formula; symmetry; system; method; remark; ρ0 [μΩ cm]
NbSi2; P6_222; site-exchange disorder, long-range order parameter S = 0.76, with 1 fully ordered and 0 fully disordered, static lattice, directionally averaged; r²SCAN + Kubo-Greenwood on PBEsol geometries; not checked against measurements; 211